[DFT-HSE06] SrLaVO4 (Cmcm) (remark: doubtful): calculated bandgap energy = 0.74 eV
[r2SCAN+rVV10] MnCO3 (P2/c), neutral Mn vacancy, 40-atom cell (remark: not the ground state): total spin moment per cell = 33 μB, largest atomic spin magnetic moment = 4.404 μB
[PET-MAD-S 1.6 (machine-learned potential)] CaIn2SnBi2 (Pmc21) (remark: doubtful: it relaxed to a cell whose proportions differ from the given one's by over 8%): bulk elastic modulus = 33 GPa
[DFT-PBEsol] Fe6Co (I4/mmm): lowest optical phonon frequency at Γ (imaginary shown as negative) = 127.5 cm⁻¹
[DFT-HSE06] KC (I4_1/acd): a-axis lattice constant = 7.623 Å, lattice parameter c = 14.56 Å [observed: a = 7.58, c = 14.69 Å]
[DFT-PBEsol] KBa2O6I (R-3), neutral K_Ba, 30-atom cell, from the pure elements: formation energy = 4.40 eV
[DFT-r2SCAN] Zr3Mn8Ga (P3m1), neutral Zr vacancy (next to 1 Ga, 12 Mn and 3 Zr), 36-atom cell (remark: doubtful): density of electronic states g(E) within roughly 0.4 eV on either side of the Fermi level = 0.913 states/eV per atom, spin polarization around the Fermi energy = -4.76 %
[DFT-r2SCAN] ZrIn2Ga (I4/mmm), (100) face, 4.1 Å film (remark: doubtful): density of electronic states g(E) within roughly 0.2 eV on either side of the Fermi level = 0.827 states/eV per atom
[Stillinger-Weber (force field)] Cd2Zn4S2TeSe3 (Cm): V/N = 24.5 Å3/atom
[r2SCAN+rVV10] Pt3NiCuAl7 (Amm2), neutral Ni_Pt (next to 7 Al and 1 Ni), 24-atom cell: density of electronic states g(E) within roughly 0.4 eV on either side of the Fermi level = 0.368 states/eV per atom
[DFT-r2SCAN] CdZn4Se2Te3 (R3m), (11-20) surface, 4.2 Å film: ionisation energy = 5.81 eV
[optB88-vdW] Zr3CoNi2Al3, (10-10)-oriented film, about 12 Å thick (on the ordered crystal's own axes): workfunction = 3.38 eV
[DFT-r2SCAN] Sc2VAlO6 (R3), Zr_V, 1 in 4: a-axis lattice constant = 5.164 Å, lattice parameter c = 13.72 Å, avg. dopant–NN distance (6 neighbors) = 2.088 Å, ΔV_atom/V_atom = 2.394 %
[r2SCAN+D3(BJ)] YSc4AlN6 (C2/m), (100) face, 9.5 Å film: ionisation energy = 3.26 eV
[DFT-PBEsol] TiCoNiZn (I-4m2), Mn_Co, 1 in 8: substitutional energy = 0.84 eV
[DFT-r2SCAN] Au7Al5 (C2/m), Tl_Al (12-fold site), 1 in 15: density of electronic states g(E) within roughly 0.4 eV on either side of the Fermi level = 0.266 states/eV per atom
[MGGAC] Sc4ZrCu (P4/mmm), neutral O_i, 24-atom cell: density of electronic states g(E) within roughly 0.4 eV on either side of the Fermi level = 0.982 states/eV per atom
[DFT-r2SCAN] BaPtP2 (P2/m): a-axis lattice constant = 4.584 Å, lattice parameter b = 3.918 Å, lattice parameter c = 5.281 Å
[DFT-r2SCAN] InGa3P3Sb (Pm): bulk elastic modulus = 70 GPa
[DFT-r2SCAN] ordered Ga2Se1.5Te1.5 (Cm), neutral Se_Te (site 2 of 3), 30-atom cell: average outward movement of the atoms coordinating the defect site = -0.099 Å, maximum atomic displacement in the host lattice = 0.125 Å
[DFT-PBEsol] MgZn2Te3 (Cc), (010) face, 19.8 Å film: surface energy = 0.35 J/m²
[DFT-r2SCAN] Cd2Si2SbPAs2 (C2): conduction-band effective mass = 0.11 mₑ
[DFT-HSE06] TiTaMo4 (Cmmm), neutral Ti vacancy, 36-atom cell, from the pure elements (remark: doubtful: it includes the strain energy of another functional's geometry): formation energy = 5.09 eV
[DFT-PBEsol] CaNi4O8 (R-3m), S_Ni (site 1 of 2), 1 in 8: a-axis lattice constant = 5.647 Å, lattice parameter c = 16.07 Å, avg. dopant–NN distance (6 neighbors) = 1.702 Å, ΔV_atom/V_atom = -2.714 %
[BEEF-vdW] HfTa2N (P4/nmm), Zr_Hf, 1 in 8 (remark: doubtful: it includes the strain energy of another functional's geometry): substitutional energy = -0.10 eV
[SevenNet-0 (machine-learned potential)] RbMgIrCl6 (P312), neutral Rb_i, 27-atom cell, from the pure elements: formation energy = -2.16 eV
[MS-PBEl] Li2LaBiSe4 (P2/m), neutral V_La, 32-atom cell, from the pure elements (remark: doubtful: it includes the strain energy of another functional's geometry): formation energy = 7.89 eV
[DFT (LDA)] Cu2Sb2Se5 (C2/m), isolated sheet, 1 layer: density of electronic states g(E) within roughly 0.2 eV on either side of the Fermi level = 0.547 states/eV per atom
[rMS-RPBEl] L12 MnPt3 (Pm-3m), Si substituting for Pt, 1 in 24 (remark: doubtful: it includes the strain energy of another functional's geometry): substitutional energy = -0.89 eV
[r2SCAN+D3(BJ)] La2Au4Ga3Sb (P-4m2), Sn substituting for Sb, 1 in 4: density of electronic states g(E) within roughly 0.4 eV on either side of the Fermi level = 0.456 states/eV per atom
[DFT-r2SCAN] Sr2CaPt4Ga3 (P-4m2), neutral V_Sr, 30-atom cell, from the pure elements: formation energy = 2.81 eV
[DFT (LDA)] PtNi3Cu2Al4 (P3m1), (11-20) face, 6.0 Å film: density of electronic states g(E) within roughly 0.2 eV on either side of the Fermi level = 0.532 states/eV per atom